First-principles data

monoclinic Cd6S2SeTe3 (#8)
functional: HSE06
calculated smallest direct gap: 1.261 eV

tetragonal barium aluminum hafnium oxide (BaAl2HfO6) (#123)
functional: GW (G0W0 from r²SCAN)
calculated band gap: 3.61 eV

orthorhombic intermetallic Ag3Cu3Ga2 (#47)
functional: BEEF-vdW
formation energy: 0.03 eV/atom

F (P21/c)
functional: HSE06+D3(BJ)
calculated band gap: 5.98 eV